Calculated properties

formula & case & functional & remark & result \\
\hline
Au_4 cluster on the clean α-Al2O3(0001) surface & lowest-energy isomer identified, without surface reaction & r²SCAN+rVV10 & this method missed its lab check; the flat form isn't level & energy gain per atom on clustering of isolated adatoms (positive if clustering is favorable) 1.32 eV; energy cost of splitting off one atom as an isolated adatom 1.86 eV; formation energy per atom relative to the bulk metal 1.28 eV; per-atom atomization energy of the supported cluster, to free atoms and the bare surface 2.54 eV; binding energy relative to separate adsorbed clusters of 2 and 2 atoms (positive if bound) 0.99 eV \\
gaseous InMe2(OSiMe3)⁻ & doublet, anion of: dimethyl(trimethylsiloxo)indium & ωB97X-D3(BJ) & - & E_ZPE 5.015 eV \\
Cl + Nb system (two neutral atoms in free space) & pair energy minus the sum of the isolated-atom energies, lowest state found & scalar-relativistic LDA & not checked against measurements & pair interaction energy at an interatomic distance of 1.2 Å 46.77 eV; pair interaction energy at an interatomic distance of 1.3 Å 28.42 eV; pair interaction energy at an interatomic distance of 1.4 Å 16.52 eV; pair interaction energy at an interatomic distance of 1.5 Å 8.622 eV; pair interaction energy at an interatomic distance of 1.6 Å 3.375 eV; pair interaction energy at an interatomic distance of 1.8 Å -2.235 eV \\
[Ta(O2)(OH)4(H2O)]- in aqueous media & distorted pentagonal bipyramidal, singlet, ligand bound by 2 O; ligand, in any protonation state: peroxide & ωB97M-V/SMD//B3LYP-D4 with no outer waters & - & q_IAO(Ta) 1.93 e; IAO charge on the O2 ligand -1.06 e; IAO group charge averaged over the hydroxide ligands -0.51 e; aqua ligand charge (IAO) 0.17 e; IAO charge on the most positive H 0.433 e \\
two-layer PtS2 with antiparallel alignment and atomic planes ordered AbC AcB from bottom to top & under 2 GPa of vertical compressive stress, atomic planes lettered upward, capitals mark anions & DFT (LDA) & not checked against measurements & vacuum-aligned VBM (upper-side vacuum) -5.678 eV; conduction band minimum relative to the top vacuum level -4.858 eV \\
gaseous Fe(allyl)⁺ & triplet, cation of: (allyl)iron & B2GP-PLYP-D3(BJ)//ωB97X-D3(BJ) & a ground state's spin is unsure & E_el(quintet) − E_el(triplet) 0.15 eV \\
bare β-Si3N4(0001) & C atom (in C3H8N; bonded to 3 H and N) of the adsorbed product of the step Hf(NEtMe)4 → Hf(NEtMe)3* + NEtMe*, coverage 0.67 per nm² & PBEsol ΔSCF on r²SCAN+rVV10 geometries & its lab check passed, but had no case like this; the surface is metastable, as it has a lower form; the product may have lower forms & BE(C 1s) relative to E_vac of the surface prior to adsorption (single-line experimental calibration) 290.41 eV \\
system of two uncharged N atoms in free space & collision: head-on, energy: CM frame, electronic state: lowest found & scalar-relativistic MP2 & not checked against measurements & closest-approach distance at 1 eV 0.827 Å; closest-approach distance at 3 eV 0.810 Å; closest-approach distance at 10 eV 0.763 Å; closest-approach distance at 30 eV 0.680 Å; closest-approach distance at 100 eV 0.543 Å; closest-approach distance at 300 eV 0.3858 Å \\
otherwise H-covered Si0.5Ge0.5(001)-2×1 & band of the rock of SiH3 bonded to Si (mixed with the motion of the slab's own bonds; 4 modes per cell) at the reacting site after the step Si2H6(g) → SiH3* + SiH3* (at the two atoms of one dimer (bare Si and bare Si)), 2.5 nm² cell & DFT-PBEsol & not checked against measurements; the product may have lower forms & IR intensity per cell with the field normal to the surface 0.7 km/mol \\
amorphous Ga-Zn oxide (Ga:Zn = 2:1) & O atom (neighbours Ga at 1.86 Å (which has 4 O), Ga at 1.90 Å (5 O), Ga at 2.04 Å (5 O); 3.81 Å from the defect) at an O vacancy (charge 0; the missing O was bonded to 3 Ga; nearest metals Ga at 1.4 Å, Ga at 1.6 Å, Ga at 2.3 Å, Zn at 3.2 Å and Ga at 3.3 Å) & DFT (r2SCAN) & such values missed their lab check; a learned potential made the glass & ¹⁷O NMR quadrupolar coupling parameter C_Q 4.69 MHz; quadrupolar asymmetry parameter η_Q 0.41 \\
C2 on a ScSi(010) surface terminated by both Sc and Si atoms (indexed with c < a < b) & - & rev-vdW-DF2 & - & shortest C–Si bond length between adsorbate and surface 2.01 Å; shortest C–Sc bond length between adsorbate and surface 2.20 Å; C–C bond length in the adsorbate 1.33 Å \\
amorphous InGaZnO_x (In/Ga/Zn molar ratio 2/1/1) & O atom (bonded to 2 In, 1 Ga and 1 Zn; 2.66 Å from the defect) at an O vacancy (charge 0; the missing O was bonded to 1 In and 2 Ga; nearest metals Ga at 1.6 Å, Ga at 1.6 Å, In at 2.1 Å, Zn at 3.2 Å and In at 3.2 Å) & DFT (r2SCAN) & such values missed their lab check; a learned potential made the glass & ¹⁷O NMR quadrupolar coupling parameter C_Q -2.03 MHz; quadrupolar asymmetry parameter η_Q 0.46 \\